First-principles data

Li7O2 [P21/m] was studied in r2SCAN, where its E_f equals -1.30 eV/atom.
Ba2YGaTe5 [Cmc21, orthorhombic] was studied in G₀W₀@r2SCAN, before the exciton, where its calculated G₀W₀ quasiparticle gap (excitonic effects neglected) equals 1.56 eV.